| compound | space group | case | functional | remark | result |
|---|---|---|---|---|---|
| LiMg7 | P-6m2 | -0.5% biaxial strain in the (0001) plane | MEAM (force field) | - | energy relative to the unstrained cell 0.241 meV/atom; mean in-plane stress, positive in tension -0.343 GPa |
| cubic Mn₃Ga | Fm3̄m, No. 225 | +1% biaxial strain in the (001) plane | SevenNet-l3i5 (machine-learned potential) | not the ground state | energy relative to the unstrained cell 0.531 meV/atom; mean in-plane stress, positive in tension 0.715 GPa |
| PdAu | R3̄m, No. 166 | -1.5% biaxial strain in the (10-10) plane | EAM (force field) | - | energy relative to the unstrained cell 4.130 meV/atom; mean in-plane stress, positive in tension -2.821 GPa |
| KCrAs₂O₇ | C2, No. 5 | -3% biaxial strain in the (001) plane | SevenNet-0 (machine-learned potential) | doubtful: the cells may differ in a second way, such as a distortion that only some of them made, so their differences needn't come from the stated change | energy relative to the unstrained cell 6.880 meV/atom; mean in-plane stress, positive in tension -1.121 GPa |
| Fe₄CoPt₃ | I4/mmm, No. 139 | +1.2% biaxial strain in the (001) plane | PET-OMat-S (machine-learned potential) | - | energy relative to the unstrained cell 1.751 meV/atom; mean in-plane stress, positive in tension 1.760 GPa |
| FeCrO₄ | - | free-standing 2D crystal, -3% uniaxial strain in its plane, at right angles to a shortest lattice vector | PET-OMat-S (machine-learned potential) | - | energy relative to the unstrained cell 6.001 meV/atom; uniaxial stress, positive in tension -2.665 N/m |
| Pb₂TiSnO₆ | Pmm2, No. 25 | +0.5% biaxial strain in the (001) plane | GGA-PBE | - | energy relative to the unstrained cell 0.322 meV/atom; mean in-plane stress, positive in tension 0.795 GPa |
| W₂SSe₃ | - | free-standing 2D crystal, +2% uniaxial strain in its plane, at right angles to a shortest lattice vector | Stillinger-Weber (force field) | - | energy relative to the unstrained cell 4.667 meV/atom; uniaxial stress, positive in tension 2.423 N/m |
| PbSiC₂ | P3m1, No. 156 | -3% biaxial strain in the (0001) plane, other dimensions held | GGA-PBEsol | - | energy relative to the unstrained cell 31.62 meV/atom; mean in-plane stress, positive in tension -12.81 GPa |
| Fe₂GaP | P2₁, No. 4 | +1.5% biaxial strain in the (001) plane | PET-OMat-S (machine-learned potential) | - | energy relative to the unstrained cell 3.701 meV/atom; mean in-plane stress, positive in tension 3.206 GPa |
| CdHgBr₄ | P4̄m2, No. 115 | +2% biaxial strain in the (001) plane, other dimensions held | PBE+D3(BJ) | - | energy relative to the unstrained cell 2.425 meV/atom; mean in-plane stress, positive in tension 0.672 GPa |
| In2GaSb3 | P3m1 | +4.5% biaxial strain in the (10-10) plane | SevenNet-l3i5 (machine-learned potential) | - | energy relative to the unstrained cell 23.66 meV/atom; mean in-plane stress, positive in tension 2.412 GPa |
| GeSiS₄ | I4̄, No. 82 | +3% uniaxial strain along [001], other dimensions held | PBE+D3 | - | energy relative to the unstrained cell 3.041 meV/atom; uniaxial stress, positive in tension 1.492 GPa |
| sulvanite-type Cu3TaSe4 | P-43m | -0.5% uniaxial strain along [111] | PET-OMat-S (machine-learned potential) | - | energy relative to the unstrained cell 0.070 meV/atom; uniaxial stress, positive in tension -0.192 GPa |
| zinc-blende AlAs | - | -1.5% biaxial strain in the (110) plane | GFN1-xTB (tight binding) | - | energy relative to the unstrained cell 3.671 meV/atom; mean in-plane stress, positive in tension -1.774 GPa |
| SnSi₄C₅ | I4̄m2, No. 119 | +1.5% biaxial strain in the (100) plane | PET-MAD-S 1.6 (machine-learned potential) | - | energy relative to the unstrained cell 7.520 meV/atom; mean in-plane stress, positive in tension 6.933 GPa |